calcium magnesium fluoride (CaMgF<sub>4</sub>) (C2/c), neutral missing calcium atom (v<sub>Ca</sub>), 24-atom cell, from the pure elements / r²SCAN / formation energy: 14.6 eV
CsAg3Se2 (C2/m), neutral Se vacancy (site 2 of 2), 36-atom cell, from the pure elements / r2SCAN-L (remark: doubtful: it includes the strain energy of another functional's geometry) / formation energy: 1.6 eV
Ta2V3Mo (R-3m), neutral N interstitial, 24-atom cell, from the pure elements / r²SCAN / formation energy: -0.8 eV
lithium cadmium gallium sulfide (LiCd<sub>2</sub>GaS<sub>4</sub>) (I-42m), neutral missing lithium atom (v<sub>Li</sub>), 32-atom cell, from the pure elements / GGA-PBEsol / formation energy: 3.7 eV
Sn<sub>5</sub>Ge<sub>4</sub>Si<sub>3</sub> (Cm), neutral missing silicon atom (v<sub>Si</sub>) (next to 3 Ge and 1 Si), 36-atom cell, from the pure elements / PET-OMat-S (machine-learned potential) / formation energy: 0.3 eV
zirconium titanium nitride (ZrTi<sub>3</sub>N) (Pm-3m), neutral missing titanium atom (v<sub>Ti</sub>), 40-atom cell, from the pure elements / GGA-PBEsol (remark: doubtful) / formation energy: 3.6 eV
Y2PdAg (P4/mmm), neutral C interstitial, 32-atom cell, from the pure elements / N12 (remark: doubtful: it includes the strain energy of another functional's geometry) / formation energy: 0.5 eV
CsRbHgSn (Amm2), neutral Cs vacancy, 32-atom cell, from the pure elements / MACE-MPA-0 (machine-learned potential) / formation energy: 0.6 eV
platinum nickel silver oxide (PtNi<sub>2</sub>Ag<sub>3</sub>O<sub>6</sub>) (C2/m), neutral missing silver atom (v<sub>Ag</sub>) (site 1 of 2), 36-atom cell, from the pure elements / GGA-PBEsol / formation energy: 0.4 eV
lanthanum yttrium thallium sulfide (LaYTl<sub>2</sub>S<sub>4</sub>) (P2/m), neutral antisite thallium on the lanthanum sublattice (Tl<sub>La</sub>), 32-atom cell, from the pure elements / HSE (remark: doubtful: it includes the strain energy of another functional's geometry) / formation energy: 6.2 eV
SrPtAuIn intermetallic (R3m), neutral antisite platinum on the indium sublattice (Pt<sub>In</sub>), 32-atom cell, from the pure elements / PET-OMat-S (machine-learned potential) / formation energy: 0.4 eV
CoNiCu<sub>3</sub>Al<sub>5</sub> intermetallic (P4mm), neutral missing copper atom (v<sub>Cu</sub>) (site 1 of 3), 40-atom cell, from the pure elements / r2SCAN+rVV10 / formation energy: 0.4 eV
Ir<sub>3</sub>Pt intermetallic (I4/mmm), neutral missing iridium atom (v<sub>Ir</sub>) (site 2 of 2), 32-atom cell, Pt-rich / r2SCAN+SOC / formation energy: 1.1 eV
Rb<sub>2</sub>Po<sub>3</sub> (Cc), neutral missing polonium atom (v<sub>Po</sub>) (site 1 of 3), 30-atom cell, Rb-rich / GGA-PBEsol / formation energy: -0.1 eV
scandium gallium nitride (Sc<sub>3</sub>GaN) (Pm-3m), neutral antisite gallium on the nitrogen sublattice (Ga<sub>N</sub>), 35-atom cell, from the pure elements / PET-OMAD-S (machine-learned potential) / formation energy: 7.9 eV
Mg<sub>4</sub>Rh<sub>3</sub>Ni intermetallic (R-3m), neutral missing rhodium atom (v<sub>Rh</sub>) (8-fold site), 32-atom cell, from the pure elements / OFR2 (remark: doubtful: it includes the strain energy of another functional's geometry) / formation energy: 1.0 eV